Simulation summary

crystal & space group & system & functional & mean nearest-neighbour distance [Å] & distance between the top and bottom atomic planes of the slab [Å] & shortest nearest-neighbor distance [Å] \\
\hline
(11-20) rhombohedral As1 Ba3 surface & R-3m, rhombohedral & 6.9 Å thick film & r²SCAN & 3.436 & 4.507 & 3.053 \\